DFT results

GGA-PBEsol run on WSSe, 2D form, +2% biaxial strain in its plane (remark: doubtful) finished: CBM depth below vacuum = 4.30 eV
HSE06+D3(BJ) run on GeSSe, sheet, +1% biaxial strain in its plane (remark: doubtful) finished: CBM depth below vacuum = 5.73 eV
PBE0@PBE run on Pb2SSe, sheet, -0.75% biaxial strain in its plane (remark: doubtful) finished: CBM depth below vacuum = 2.54 eV
SCAN run on CdCl2, 2D form finished: CBM depth below vacuum = 3.76 eV
GGA-PBEsol run on GeSe, sheet, +1.5% biaxial strain in its plane finished: CBM depth below vacuum = 3.53 eV
GGA-PBE run on ScNaI4, 2D form finished: CBM depth below vacuum = 4.57 eV
GGA-PBE run on ZrS2, sheet, +1.5% uniaxial strain along a shortest lattice vector, other dimensions held finished: CBM depth below vacuum = 5.23 eV
GGA-PBEsol run on WSTe, sheet (remark: doubtful) finished: CBM depth below vacuum = 3.09 eV